First-principles data

Ca2LaZn2Ga2 [R-3m], (11-20) surface plane, 4.4 Å thick film by r2SCAN => density of states N(E) averaged over approximately E_F ± 0.2 eV 0.698 states/eV per atom
Zr3FeAl3Si2 [P-62m] by PBEsol => density of states N(E) averaged over approximately E_F ± 0.2 eV 0.691 states/eV per atom, arithmetic mean of the Voigt and Reuss shear moduli 86.22 GPa, E_VRH 214.5 GPa, stiffness matrix element C11 225.9 GPa, stiffness matrix element C12 90.37 GPa, stiffness matrix element C13 96.19 GPa
CaMg6Zn6 [P6/mmm], (10-11) surface plane, 8.4 Å thick film by PBEsol (remark: doubtful) => density of states N(E) averaged over approximately E_F ± 0.2 eV 0.417 states/eV per atom
EuIn4, (110) surface slab, roughly 9 Å in thickness, outermost In sites occupied by Sn by PBEsol (remark: doubtful) => density of states N(E) averaged over approximately E_F ± 0.2 eV 0.742 states/eV per atom